{"formula": "MnCoGe", "sg": "No. 156", "case": "at T = 600 K", "xc": "r2SCAN", "cubic anharmonic force as a percentage of the harmonic force at classical thermal displacements": 27, "four-phonon scattering as a percentage of all scattering of heat-carrying phonons": 15, "percentage contribution of tunneling to thermal conductivity": 21}
{"formula": "BaB2S4", "sg": "P21/c", "case": "at 600 K", "xc": "r2SCAN", "cubic anharmonic force as a percentage of the harmonic force at classical thermal displacements": 21, "four-phonon scattering as a percentage of all scattering of heat-carrying phonons": 10, "percentage contribution of tunneling to thermal conductivity": 25}
{"formula": "RbDy2Cl7", "sg": "Pnma", "case": "at 300 K", "xc": "r²SCAN+rVV10", "cubic anharmonic force as a percentage of the harmonic force at classical thermal displacements": 20, "four-phonon scattering as a percentage of all scattering of heat-carrying phonons": 23, "percentage contribution of tunneling to thermal conductivity": 34}
{"formula": "gallium fluoride (GaF3)", "sg": "No. 167", "case": "at T = 600 K", "xc": "r2SCAN", "cubic anharmonic force as a percentage of the harmonic force at classical thermal displacements": 24, "four-phonon scattering as a percentage of all scattering of heat-carrying phonons": 14, "percentage contribution of tunneling to thermal conductivity": 11}